First-principles data

When AuN4Sr8 (space group #166) ([11-20], [0001] shear strain component = +2.4%) is calculated with DFT (PBEsol), the D(E) averaged from about 0.4 eV below to about 0.4 eV above EF is 0.273 states/eV per atom, the strain energy is 0.418 meV per atom and the tangential stress is 0.203 GPa.
When LaNa3S3 (space group #148) is calculated with DFT (PBEsol), the minimum optical phonon frequency ω_min at the Γ point (imaginary modes negative) is 83.42 cm⁻¹, the onset energy of strong light absorption (abs. coeff. 10/μm) is 3.484 eV, the power reflection coefficient at 589 nm is 16.97 %, the refractive index at 589 nm is 2.401, the 589 nm extinction coefficient is 0.000 and the refractive index at 193 nm is 1.912.
When Ti3TaIn2C2 (space group P3m1) is calculated with DFT (PBEsol) (remark: without LO-TO splitting), the ω_max(Γ) is 667 cm⁻¹.
We ran HSE06+D3 on C7H4Cl2O (space group #4) and found that its calculated minimum vertical band gap is 3.846 eV.